4H-SiC, Se dopant on a C site, 4H polytype, charge +1, spin 1/2, on the hexagonal site of C, about Cs symmetry, nucleus: Se with 4 Si at 2.24 to 2.35 Å, part of the defect, 2.35 Å from the atom with the most spin
functional: DFT-HSE06
remark: the isotropic part lacks core polarization; in a test radical the isotropic part was over 25% off the all-electron value
⁷⁷Se isotropic hyperfine constant a_iso: 285 MHz
⁷⁷Se anisotropic HFCC A_dip (A∥ = A_iso + 2A_dip): 6.69 MHz